First-principles data

We ran r2SCAN meta-GGA on the MgAg2Ga (100) surface (Fm-3m) (terminated by half a layer of Ag, with MgGa beneath) and found that its mean of the two principal surface stresses (tension positive) is 1.1 N/m.
When the LaMg2Al9 (0001) surface (R-3m) (terminated by half a layer of Al, with Mg beneath) is calculated with r2SCAN meta-GGA, the mean of the two principal surface stresses (tension positive) is 0.5 N/m.
We ran r2SCAN meta-GGA on the (211) surface of CaMg4Sn2 (P42/mnm) (ending in Mg over MgSn) and found that its mean of the two principal surface stresses (tension positive) is 0.8 N/m.
We ran r²SCAN+rVV10 on the U(P2S6)2 (101) surface (I41/a) (terminated by 2 S, with S and P beneath) and found that its mean of the two principal surface stresses (tension positive) is 0.3 N/m.